{"compound": "Si(100)-(2×1), with one H on each dimer atom", "system": "etch step Cl(g) → Cl (on its neighbour Si), with none of the surface's bonds parted (the first reaction of Cl• near the Si-Si back bond of (*Si)2SiCl2; once the site has reacted with 1 HCl), 1.18 nm² cell", "method": "RPBE//r²SCAN+rVV10", "remark": "not checked against measurements; a structure isn't fully relaxed; its electronic state is in doubt; without the halogen atom's spin-orbit coupling", "reaction energy (from the separated reactants to the product) [eV]": -0.99}